DFT results

Q: What does HSE06 give for a nearest-neighbor H$_{i}$–N$_{O}$ pair in rock-salt magnesium monoxide (energetically preferred configuration in each charge state) (remark: the pair may not be bound; not checked against measurements)?
A: The relaxation volume (charge -2, Fermi level at the valence band top) is 17.6 Å³, the relaxation volume (charge -2, Fermi level at the conduction band bottom) is -3.0 Å³, the slope of the formation energy with tensile biaxial strain in the (001) plane (charge -2, Fermi level at the valence band top, minimum over orientations) is -275 meV/%, the slope of the formation energy with tensile biaxial strain in the (001) plane (charge -2, Fermi level at the valence band top, maximum over orientations) is -238 meV/%, the slope of the formation energy with tensile strain under uniaxial stress along [110] (charge -2, Fermi level at the valence band top, minimum over orientations) is -139 meV/% and the slope of the formation energy with tensile strain under uniaxial stress along [110] (charge -2, Fermi level at the valence band top, maximum over orientations) is -108 meV/%.

Q: What does DD-r2SCAN give for a nearest-neighbor O$_{i}$–Si$_{In}$ pair in bixbyite indium sesquioxide (energetically preferred configuration in each charge state) (remark: not checked against measurements)?
A: The relaxation volume (charge -1, Fermi level at the valence band top) is 5.6 Å³, the relaxation volume (charge -1, Fermi level at the conduction band bottom) is -0.1 Å³, the slope of the formation energy with tensile biaxial strain in the (001) plane (charge -1, Fermi level at the valence band top, minimum over orientations) is -123 meV/%, the slope of the formation energy with tensile biaxial strain in the (001) plane (charge -1, Fermi level at the valence band top, maximum over orientations) is -8 meV/%, the slope of the formation energy with tensile strain under uniaxial stress along [110] (charge -1, Fermi level at the valence band top, minimum over orientations) is -146 meV/% and the slope of the formation energy with tensile strain under uniaxial stress along [110] (charge -1, Fermi level at the valence band top, maximum over orientations) is 81 meV/%.

Q: What does r2SCAN give for C$_{i}$ in titanium in P6$_{3}$/mmc, #194 (most stable position, C coordination: 6 Ti) (remark: rough, from a coarse k-mesh)?
A: The relaxation volume is 7.7 Å³.

Task: estimate the HSEsol result for Al on Zn's site next to a vacancy of Zn in wurtzite ZnO in P63mc (in its lowest form at each charge) (remark: not checked against measurements).
Answer: relaxation volume (charge 0) -1.3 Å³, slope of the formation energy with tensile biaxial strain in the (001) plane (charge 0) -2 meV/%, slope of the formation energy with tensile strain under uniaxial stress along [100] (charge 0, minimum over orientations) -14 meV/% and slope of the formation energy with tensile strain under uniaxial stress along [100] (charge 0, maximum over orientations) 12 meV/%